Within GGA-PBEsol, ferroelectric LiTaO3 (R3c) (-2.4% biaxial strain in the (11-20) plane) is found to have a lattice strain perpendicular to the (11-20) planes of 1.397 %.
rhombohedral MgGeO3 (R32) (-0.8% biaxial strain in the (11-20) plane) was studied in r²SCAN, where its lattice strain perpendicular to the (11-20) planes equals 0.562 %.
Within GGA-PBE, trigonal Cs3Sb2Cl9 (P321) (-1.5% biaxial strain in the (11-20) plane) is found to have a lattice strain perpendicular to the (11-20) planes of 1.464 %.